First-principles data

[PBEsol] Mg4Au3Cu (R-3m), Pt substituting for Au (14-fold site), 1 in 12: substitutional energy = -0.5 eV
[r2SCAN] YPd4P2 (P42/mnm), neutral Pd vacancy, 28-atom cell, from the pure elements: defect formation energy = 1.0 eV
[PBEsol] Al3B2As5 (I-4m2), neutral Al vacancy (site 1 of 2), 50-atom cell, from the pure elements (remark: doubtful): defect formation energy = 2.0 eV
[HSE06] Ag3PSe4 (Pmn21), Au substituting for Ag (site 2 of 2), 1 in 12 (remark: doubtful: this method may have relaxed the cell to another structure than the given one): computed largest E_g near the Fermi energy = 1.549 eV, computed gap between the highest occupied and lowest unoccupied levels = 1.549 eV
[MACE-MPA-0 (machine-learned potential)] C4 Hf1 N1 Zr4 (I4/mmm): bulk modulus K = 271 GPa
[PBEsol+SOC] GdCuGa3 (I4mm), (100) surface, 4.1 Å film: magnetization M = 1.4 μB per atom
[HSE06] S3 Sn1 Zr1(010) surface (Pnma), film thickness 3.7 Å: mean nearest-neighbour (NN) spacing = 2.428 Å, film thickness (nucleus to nucleus) = 2.796 Å, shortest interatomic distance = 2.371 Å
[HSE06] Ag1 Ca1 Ge2(010) surface (P21/m), film thickness 8.5 Å: vacuum work function = 4.1 eV
[PBEsol] Ti3PdNi2 (P4/mmm): formation energy = -0.4 eV per atom
[r2SCAN] Ga1 Sr1 Zn3 (I4mm), neutral Ga vacancy defect (Vac_Ga), 25-site supercell: mean outward relaxation of the nearest neighbours around the defect = -0.069 Å, maximum host-atom displacement Δr_max = 0.270 Å
[PBEsol] ordered InTe0.4Se0.4S0.2 (R3m) (remark: without LO-TO splitting): top zone-centre optical mode = 150 cm^-1
[HSE06] V4Cr2Mn3 (P-3m1), (10-11) surface, 12.6 Å film: electronic density of states near the Fermi level (within about 0.2 eV) = 0.400 states/eV per atom
[r²SCAN+SOC] Ta2AgAl3 (P63/mmc), (10-10) surface, 4.5 Å film (remark: doubtful: it includes the strain energy of another functional's geometry): surface energy γ = 2.2 J m⁻²
[vdW-DF3-opt1] Bi2 O2 Se1(001) surface (C2/c), film thickness 11.5 Å: electron affinity = 4.4 eV
[r2SCAN] Al8 Cu1 Ir1 Pt2 (C222), neutral Cu on the Al site (Cu_Al) (next to 11 Al, 2 Cu and 2 Pt), 36-site supercell, all Δμ = 0 relative to the elemental phases: defect formation energy = 0.4 eV
[HSE06] SrAu5Ga (I-4m2), (100) surface, 10.7 Å film: electronic density of states near the Fermi level (within about 0.2 eV) = 0.248 states/eV per atom